compound & space group & functional & reflectance at a wavelength of 450 nm [%] & reflectance at a wavelength of 550 nm [%] & reflectance at a wavelength of 633 nm [%] & reflectance at a wavelength of 650 nm [%] \\
\hline
As$_{2}$CrNiSr & I$\bar{4}$m2 & r2SCAN meta-GGA & 37 & 40 & 38 & 38 \\